First-principles data

orthorhombic lead aluminate (space group Ama2, no. 40) was studied in hybrid DFT (HSE06), where its calculated smallest direct gap equals 5.26 eV and its calculated energy gap including spin-orbit interaction equals 5.00 eV.
Within DFT (r2SCAN), tetragonal TaCuGa2 (space group P4/mmm, no. 123) is found to have a volumetric mass density of 10.95 g cm⁻³, a ΔE vs. competing phases of 41 meV per atom, a cohesive energy Ec of 4.58 eV per atom and a total density of states (TDOS) at EF of 0.20 per eV per atom.
orthorhombic Mn6Si5 (space group Ibam, no. 72) was studied in DFT (r2SCAN), where its calculated energy band gap equals 0.00 eV.
Within DFT (r2SCAN), orthorhombic TbCrSi (space group Pnma, no. 62) is found to have a G-modulus of 55 GPa and an elastic modulus (E) of 135 GPa.